First-principles data

optB88-vdW//rev-vdW-DF2 predicts that the reaction Ru(CH3)Cp(CO)2* → Ru(CH3)Cp(CO)* + CO* on Ru(0001) precovered with 7.5 NH per nm² (cell cross-section 1.59 nm^2) (remark: the same calculation in rev-vdW-DF2 missed its lab check on clean surfaces' barriers; the layer has a lower arrangement that the search missed) has an Ea from the adsorbed reactant of 0.13 eV, an Ea,app (from the gas-phase reactant) of -1.89 eV and a change in apparent activation energy relative to the clean surface, both measured from the gas phase of 0.69 eV.